Simulation summary

Task: estimate the SevenNet-0 (machine-learned potential) result for the (0001) surface of phenacite-type germanium(IV) nitride (4.6 Å thick).
Answer: surface energy γ 1.87 J m⁻²

Task: estimate the GGA-PBEsol result for the (010) surface of orthorhombic ordered Ga$_{0.2}$Al$_{0.8}$Sb in #44 (10.9 Å thick).
Answer: surface energy γ 0.63 J m⁻²